Calculated properties

Calculations on GeIr2O6 (space group No. 51) with HSE yield a formation energy of -1.05 eV/atom.
Calculations on CuHf3V8O24 (space group No. 2) with HSE yield a formation energy of -2.69 eV/atom.